Calculations on manganese ruthenium platinum arsenide (Mn₂RuPtAs₂) (space group Pmn2₁) (using the Mn₂RuPtP₂ cell parameters) with r²SCAN yield a mean density of states in a window of roughly ±0.4 eV centred on E_F of 0.318 states/eV per atom, a spin polarisation in the vicinity of the Fermi level of -12.10 % and a largest local magnetic moment (spin contribution) of 3.337 μ_B.
With RPBE, we obtain for La2Ru6InSi3 (space group Pmm2) a mean density of states in a window of roughly ±0.4 eV centred on E_F of 0.813 states/eV per atom.